SCAN+rVV10 run on Ga3AlSe3S (space group P3m1) finished: computed min. direct gap = 1.635 eV
hybrid DFT (HSE06) run on Ba2TiSnO6 (space group P4/mmm), +0.75% uniaxial strain along [001] finished: computed min. direct gap = 3.478 eV
TPSS run on Sr3Ca5Ni2S12 (space group R32), (11-20) plane strained biaxially by -2.4%, remaining dimensions unchanged finished: computed min. direct gap = 0.356 eV
PBE0-1/3 run on Li4CdN2 (space group C2/m), +2.4% biaxial strain in the (0001) plane finished: computed min. direct gap = 3.807 eV, median optical excitation energy = 6.598 eV